Simulation summary

formula & system & theory & remark & result \\
\hline
reaction CCH2CH2C* + O* → CCH2CHC* + OH* on the Ir(111) surface & - & harmonic transition-state theory on r2SCAN+rVV10//rev-vdW-DF2 & the same calculation in rev-vdW-DF2 missed its lab check on barriers & log10 of the forward rate constant in s⁻¹ (200 °C, per site at unit coverages) -4.1; log10 of the forward rate constant in s⁻¹ (300 °C, per site at unit coverages) -1.2; log10 of the forward rate constant in s⁻¹ (400 °C, per site at unit coverages) 0.9; log10 of the backward rate constant in s⁻¹ (300 °C, per site at unit coverages) 2.6 \\
H elimination from cyclo[CH2CH2CH2CHCHCH]* on Mo(321) to give chd* + H* & chd: 1,3-cyclohexadiene & harmonic transition-state theory on optB88-vdW//rev-vdW-DF2 & the same calculation in rev-vdW-DF2 missed its lab check on barriers & log10 of the forward rate constant in s⁻¹ (200 °C) 9.3; log10 of the forward rate constant in s⁻¹ (300 °C) 10.0; log10 of the forward rate constant in s⁻¹ (400 °C) 10.5; log10 of the backward rate constant in s⁻¹ (300 °C, per site at unit coverages) 4.4 \\
the reaction Cu(acac)2* → Cu(acac)* + acac* on Al-terminated θ-CuAl2(001) precovered with 5.5 C2H5 per nm² & 1.83 nm² cell, acac: acetylacetonate & harmonic transition-state theory on RPBE//rev-vdW-DF2 & the surface itself rearranges; it may split as it lands; the layer rearranges into a higher form than its reference, and a lower one may exist; getting through the layer probably has a higher barrier; may be too fast, as any rise to the separated fragments isn't counted; the reactant is unbound in this method, so this means little & log10 of the forward rate constant in s⁻¹ (200 °C) -20.2; log10 of the forward rate constant in s⁻¹ (300 °C) -15.1; log10 of the forward rate constant in s⁻¹ (400 °C) -11.4 \\
elementary step CH3CH(CH3)OH* → CH3C(CH3)OH* + H* on EtCp-covered Ru(0001) (1.9 EtCp nm⁻²) & surface cell area 1.59 nm² & harmonic transition-state theory on optB88-vdW//rev-vdW-DF2 & the same calculation in rev-vdW-DF2 missed its lab check on clean surfaces' barriers; may be too fast, as any rise to the separated fragments isn't counted & log10 of the forward rate constant in s⁻¹ (200 °C) 1.3; log10 of the forward rate constant in s⁻¹ (300 °C) 3.2; log10 of the forward rate constant in s⁻¹ (400 °C) 4.5 \\
reaction of CoCl* with H* forming Co* and HCl* on Co/Si-terminated CoSi2(110) & - & harmonic transition-state theory on optB88-vdW//rev-vdW-DF2 & the same calculation in rev-vdW-DF2 missed its lab check on barriers & log10 of the forward rate constant in s⁻¹ (200 °C, per site at unit coverages) 6.0; log10 of the forward rate constant in s⁻¹ (300 °C, per site at unit coverages) 7.3; log10 of the forward rate constant in s⁻¹ (400 °C, per site at unit coverages) 8.1; log10 of the backward rate constant in s⁻¹ (300 °C, per site at unit coverages) 11.0 \\
reaction CH4* → CH3* + H* on Al-terminated RuAl(100) precovered with 7.4 CH3 per nm² & surface cell area 1.07 nm² & harmonic transition-state theory on optB88-vdW//rev-vdW-DF2 & the same calculation in rev-vdW-DF2 missed its lab check on clean surfaces' barriers; the layer rearranges into a higher form than its reference, and a lower one may exist & log10 of the forward rate constant in s⁻¹ (200 °C) -8.9; log10 of the forward rate constant in s⁻¹ (300 °C) -5.7; log10 of the forward rate constant in s⁻¹ (400 °C) -3.4; log10 of the backward rate constant in s⁻¹ (300 °C, per site at unit coverages) 3.4; log10 of the reaction probability per collision from the gas (300 °C, if the layer doesn't block it) -16.9 \\
CH3CH2CH2* dissociation to CH3CHCH2* + H* over the hexagonal MoSi2(10-11) surface with Si termination & - & harmonic transition-state theory on r2SCAN+rVV10//rev-vdW-DF2 & the same calculation in rev-vdW-DF2 missed its lab check on barriers; the surface itself rearranges; the barrier may be too low, as DFT didn't follow the whole path & log10 of the forward rate constant in s⁻¹ (200 °C) 0.0; log10 of the forward rate constant in s⁻¹ (300 °C) 2.2; log10 of the forward rate constant in s⁻¹ (400 °C) 3.7; log10 of the backward rate constant in s⁻¹ (300 °C, per site at unit coverages) -0.6 \\
the reaction CCHCO* → CHC* + CO* on Ni(111) & - & harmonic transition-state theory on rev-vdW-DF2 & this method missed its lab check on barriers & log10 of the forward rate constant in s⁻¹ (200 °C) 9.1; log10 of the forward rate constant in s⁻¹ (300 °C) 10.0; log10 of the forward rate constant in s⁻¹ (400 °C) 10.6; log10 of the backward rate constant in s⁻¹ (300 °C, per site at unit coverages) 0.3 \\
loss of one H atom from adsorbed CHCH2OH to the Co(0001) surface, leaving CCH2OH* and H* & - & harmonic transition-state theory on optB88-vdW//rev-vdW-DF2 & the same calculation in rev-vdW-DF2 missed its lab check on barriers & log10 of the forward rate constant in s⁻¹ (200 °C) 11.4; log10 of the forward rate constant in s⁻¹ (300 °C) 11.8; log10 of the forward rate constant in s⁻¹ (400 °C) 12.1; log10 of the backward rate constant in s⁻¹ (300 °C, per site at unit coverages) 7.7 \\
CH3C(O)CC(CH3)O* → CH3CCC(CH3)O* + O* on Al/Ni-terminated NiAl(110) & - & harmonic transition-state theory on optB88-vdW//rev-vdW-DF2 & the same calculation in rev-vdW-DF2 missed its lab check on barriers & log10 of the forward rate constant in s⁻¹ (200 °C) 5.9; log10 of the forward rate constant in s⁻¹ (300 °C) 7.1; log10 of the forward rate constant in s⁻¹ (400 °C) 7.9; log10 of the backward rate constant in s⁻¹ (300 °C, per site at unit coverages) 4.2 \\
the reaction SiH2N(CH3)2* → SiHN(CH3)2* + H* on Si/Ti-terminated C54-TiSi2(131) (axes a < b < c) & - & harmonic transition-state theory on optB88-vdW//rev-vdW-DF2 & the same calculation in rev-vdW-DF2 missed its lab check on barriers & log10 of the forward rate constant in s⁻¹ (200 °C) 5.6; log10 of the forward rate constant in s⁻¹ (300 °C) 7.0; log10 of the forward rate constant in s⁻¹ (400 °C) 8.1; log10 of the backward rate constant in s⁻¹ (300 °C, per site at unit coverages) 6.9 \\
reaction Ir(CH3C(O)CHC(CH2)O)(CO)2* → Ir(CO)2* + CH3C(O)CHC(CH2)O* on Si-terminated IrSi(011) (axes b < a < c) & - & harmonic transition-state theory on RPBE//rev-vdW-DF2 & a bond is so stretched that an adsorbate may be little more than its pieces & log10 of the forward rate constant in s⁻¹ (200 °C) 7.7; log10 of the forward rate constant in s⁻¹ (300 °C) 8.5; log10 of the forward rate constant in s⁻¹ (400 °C) 9.1 \\
elementary step HCN* → CH* + N* on the Si-terminated (210) surface of TiSi (cell with b < c < a) & - & harmonic transition-state theory on RPBE//rev-vdW-DF2 & - & log10 of the forward rate constant in s⁻¹ (200 °C) 4.1; log10 of the forward rate constant in s⁻¹ (300 °C) 5.7; log10 of the forward rate constant in s⁻¹ (400 °C) 6.9; log10 of the backward rate constant in s⁻¹ (300 °C, per site at unit coverages) 0.0; log10 of the reaction probability per collision from the gas (300 °C) -3.5 \\
dissociation of adsorbed cyclo[C(CH2CH3)CH2CH2CH2CH] into cyclo[C(CH2CH3)CH2CH2CHCH]* and H* on Al/Co-terminated CoAl(110) & - & harmonic transition-state theory on optB88-vdW//rev-vdW-DF2 & the same calculation in rev-vdW-DF2 missed its lab check on barriers & log10 of the forward rate constant in s⁻¹ (200 °C) 10.9; log10 of the forward rate constant in s⁻¹ (300 °C) 11.2; log10 of the forward rate constant in s⁻¹ (400 °C) 11.5; log10 of the backward rate constant in s⁻¹ (300 °C, per site at unit coverages) 6.4; log10 of the reaction probability per collision from the gas (300 °C) 0.0 \\
reaction Ru(acac)* → Ru* + acac* on Ru/Si-terminated CsCl-type RuSi(110) & acac: acetylacetonate & harmonic transition-state theory on r2SCAN+rVV10//rev-vdW-DF2 & the same calculation in rev-vdW-DF2 missed its lab check on barriers & log10 of the forward rate constant in s⁻¹ (200 °C) 2.3; log10 of the forward rate constant in s⁻¹ (300 °C) 4.1; log10 of the forward rate constant in s⁻¹ (400 °C) 5.4; log10 of the backward rate constant in s⁻¹ (300 °C, per site at unit coverages) 10.6 \\
HCO* → CH* + O* on Al/Rh-terminated RhAl(110) & - & harmonic transition-state theory on RPBE//rev-vdW-DF2 & - & log10 of the forward rate constant in s⁻¹ (200 °C) -0.7; log10 of the forward rate constant in s⁻¹ (300 °C) 1.7; log10 of the forward rate constant in s⁻¹ (400 °C) 3.3; log10 of the backward rate constant in s⁻¹ (300 °C, per site at unit coverages) 2.4 \\
dissociation of adsorbed cyclo[C(CH2CH3)(SiH3)CHCHCHCH] into cyclo[C(CH2CH3)(SiH2)CHCHCHCH]* and H* on Ni/Si-terminated NiSi(111) & - & harmonic transition-state theory on RPBE//rev-vdW-DF2 & no saddle, as the path falls straight to the products & log10 of the forward rate constant in s⁻¹ (200 °C) 12.5; log10 of the forward rate constant in s⁻¹ (300 °C) 12.5; log10 of the forward rate constant in s⁻¹ (400 °C) 12.6; log10 of the backward rate constant in s⁻¹ (300 °C, per site at unit coverages) 5.6; log10 of the reaction probability per collision from the gas (300 °C) -6.1 \\
the reaction RhCl(CO)2* + O* → RhCl(CO)* + CO2* on Rh(111) precovered with 6.0 O per nm² & 1.01 nm² cell & harmonic transition-state theory on RPBE//rev-vdW-DF2 & the layer rearranges into a higher form than its reference, and a lower one may exist; the barrier may be too low, as DFT didn't follow the whole path; may be too fast, as any rise to the separated fragments isn't counted & log10 of the forward rate constant in s⁻¹ (200 °C, per site at unit coverages) -2.7; log10 of the forward rate constant in s⁻¹ (300 °C, per site at unit coverages) 0.1; log10 of the forward rate constant in s⁻¹ (400 °C, per site at unit coverages) 2.0 \\
H2O(ads) → OH(ads) + H(ads) on Si-terminated NbSi2(10-12) & - & harmonic transition-state theory on optB88-vdW//rev-vdW-DF2 & the same calculation in rev-vdW-DF2 missed its lab check on barriers; a lower path, on which other bonds change too, may exist & log10 of the forward rate constant in s⁻¹ (200 °C) 6.6; log10 of the forward rate constant in s⁻¹ (300 °C) 7.5; log10 of the forward rate constant in s⁻¹ (400 °C) 8.1; log10 of the backward rate constant in s⁻¹ (300 °C, per site at unit coverages) -2.9; log10 of the reaction probability per collision from the gas (300 °C) -3.8 \\
reaction Mo((CH3)3CN)2(N(CH3)2)2(NH2)* → Mo((CH3)3CN)2(N(CH3)2)(NH2)* + N(CH3)2* on Mo/N-terminated β-Mo2N(001) & - & harmonic transition-state theory on RPBE//rev-vdW-DF2 & - & log10 of the forward rate constant in s⁻¹ (200 °C) 12.1; log10 of the forward rate constant in s⁻¹ (300 °C) 12.3; log10 of the forward rate constant in s⁻¹ (400 °C) 12.4; log10 of the backward rate constant in s⁻¹ (300 °C, per site at unit coverages) -6.9 \\
the reaction Cu(dmap)2* + H* → Cu(dmap)* + Hdmap* on Cu(111) & Hdmap: 1-dimethylamino-2-propanol, dmap: 1-dimethylamino-2-propoxide & harmonic transition-state theory on r2SCAN+rVV10//rev-vdW-DF2 & the same calculation in rev-vdW-DF2 missed its lab check on barriers; the saddle is only one stage's, and another may be higher; DFT didn't follow the whole path & log10 of the forward rate constant in s⁻¹ (200 °C, per site at unit coverages) 4.3; log10 of the forward rate constant in s⁻¹ (300 °C, per site at unit coverages) 5.9; log10 of the forward rate constant in s⁻¹ (400 °C, per site at unit coverages) 7.1; log10 of the backward rate constant in s⁻¹ (300 °C, per site at unit coverages) 5.5 \\
the reaction SiH2CH2CHCH2* → SiHCH2CHCH2* + H* on Si-terminated PtSi(011) (axes b < a < c) & - & harmonic transition-state theory on RPBE//rev-vdW-DF2 & - & log10 of the forward rate constant in s⁻¹ (200 °C) 10.5; log10 of the forward rate constant in s⁻¹ (300 °C) 10.9; log10 of the forward rate constant in s⁻¹ (400 °C) 11.2; log10 of the backward rate constant in s⁻¹ (300 °C, per site at unit coverages) 6.5 \\
C2H5* dissociation to CH3CH* + H* on the (110) face of the γ phase of TiAl, Al-terminated & - & harmonic transition-state theory on rev-vdW-DF2 & this method missed its lab check on barriers & log10 of the forward rate constant in s⁻¹ (200 °C) 6.6; log10 of the forward rate constant in s⁻¹ (300 °C) 7.6; log10 of the forward rate constant in s⁻¹ (400 °C) 8.3; log10 of the backward rate constant in s⁻¹ (300 °C, per site at unit coverages) 2.6 \\
loss of hydrogen to the surface, cyclo[C(CH2CH3)(SiH)CHCHCHCH]* → cyclo[C(CH2CH3)(Si)CHCHCHCH]* + H*, on Ni-terminated δ-Ni2Si(100) (axes b < a < c) & - & harmonic transition-state theory on RPBE//rev-vdW-DF2 & - & log10 of the forward rate constant in s⁻¹ (200 °C) 13.0; log10 of the forward rate constant in s⁻¹ (300 °C) 13.1; log10 of the forward rate constant in s⁻¹ (400 °C) 13.1; log10 of the backward rate constant in s⁻¹ (300 °C, per site at unit coverages) 11.0 \\